## Mg₈Sc₁₅AlO₃₂ in R3̄m, rhombohedral
r2SCAN0 results
density: 3.59 g/cm³
energy above competing phases: 57 meV/atom

## MgNiGe₂O₆ in C2/c, monoclinic
r2SCAN+U results
density: 4.98 g/cm³
energy above competing phases: 13 meV/atom

## Nd₂CuSnO₆ in P2₁/m, monoclinic
r2SCAN results
density: 7.43 g/cm³
energy above competing phases: 27 meV/atom

## Sc₄Mn₄Si₇ in I4/mmm, tetragonal
r2SCAN results
density: 4.41 g/cm³
energy above competing phases: 16 meV/atom
cohesive energy: 4.73 eV/atom
states at Fermi level: 0.36 per eV per atom
measured: density = 4.44 g/cm³ (Zr4Co4Ge7 type, X-ray density, X-ray diffraction)